Calculated properties

ZrCo2B2 (space group I4/mmm, no. 139) was studied in phonons alone in PBEsol, at 300 K, where its 300 K mean free path of conduction electrons equals 12.0 nm.

Within phonons alone in PBEsol, at 300 K, PaS (space group Fm-3m) is found to have a 300 K mean free path of conduction electrons of 8.7 nm.

Zr6NiTe2 (space group P-62m, no. 189) was studied in phonons alone in PBEsol, at 300 K, where its 300 K mean free path of conduction electrons equals 5.7 nm.

Ti2GaC MAX phase (space group P63/mmc, no. 194) was studied in phonons alone in PBEsol, at 300 K, where its 300 K mean free path of conduction electrons equals 12.5 nm.

Within phonons alone in PBEsol, at 300 K, Li2BaMg2Si2 (space group R-3m) is found to have a 300 K mean free path of conduction electrons of 13.5 nm.

LiPt2Zn (space group P4/mmm, no. 123) was studied in phonons alone in PBEsol, at 300 K, where its 300 K mean free path of conduction electrons equals 33.3 nm.

Within phonons alone in PBEsol, at 300 K, LiBaAuBiP (space group P4/nmm, no. 129) is found to have a 300 K mean free path of conduction electrons of 10.6 nm.

Within phonons alone in PBEsol, at 300 K, Hf2CTe (space group P63/mmc, no. 194) is found to have a 300 K mean free path of conduction electrons of 20.1 nm.

Within phonons alone in PBEsol, at 300 K, Sc2H3 (space group P-4m2) is found to have a 300 K mean free path of conduction electrons of 7.7 nm.

LiBaAuSbAs (space group P4/nmm, no. 129) was studied in phonons alone in PBEsol, at 300 K, where its 300 K mean free path of conduction electrons equals 8.7 nm.

Within phonons alone in PBEsol, at 300 K, CoPdP (space group P4/nmm, no. 129) is found to have a 300 K mean free path of conduction electrons of 17.2 nm.

Pd2Si (space group P-62m) was studied in phonons alone in PBEsol, at 300 K, where its 300 K mean free path of conduction electrons equals 9.9 nm.

Within phonons alone in PBEsol, at 300 K, Y2Ni2In (space group Cmmm, no. 65) is found to have a 300 K mean free path of conduction electrons of 8.2 nm.

Within phonons alone in PBEsol, at 300 K, PaBeC (space group Cmcm, no. 63) is found to have a 300 K mean free path of conduction electrons of 5.0 nm.

Within phonons alone in PBEsol, at 300 K, Zr3InB (space group Pm-3m, no. 221) is found to have a 300 K mean free path of conduction electrons of 2.8 nm.

Zr2B2S (space group P63/mmc, no. 194) was studied in phonons alone in PBEsol, at 300 K, where its 300 K mean free path of conduction electrons equals 34.3 nm.

Within phonons alone in PBEsol, at 300 K, L12 LuAl3 is found to have a 300 K mean free path of conduction electrons of 18.6 nm.

Ta2WRu (space group Fm-3m, no. 225) was studied in phonons alone in PBEsol, at 300 K, where its 300 K mean free path of conduction electrons equals 30.8 nm.

Within phonons alone in PBEsol, at 300 K, Ti3ZnB4 (space group Pmmm, no. 47) is found to have a 300 K mean free path of conduction electrons of 18.0 nm.

Within phonons alone in PBEsol, at 300 K, rocksalt lutetium bismuthide (space group Fm-3m, no. 225) is found to have a 300 K mean free path of conduction electrons of 26.3 nm.

Pd3Pb2Se2 (space group R-3m, no. 166) was studied in phonons alone in PBEsol, at 300 K, where its 300 K mean free path of conduction electrons equals 5.3 nm.

Li2NiH4 (space group I4/mmm, no. 139) was studied in phonons alone in PBEsol, at 300 K, where its 300 K mean free path of conduction electrons equals 23.3 nm.

Within phonons alone in PBEsol, at 300 K, NaZnSn (space group P4/nmm, no. 129) is found to have a 300 K mean free path of conduction electrons of 6.6 nm.

La2IrI (space group P63/mmc, no. 194) was studied in phonons alone in PBEsol, at 300 K, where its 300 K mean free path of conduction electrons equals 10.4 nm.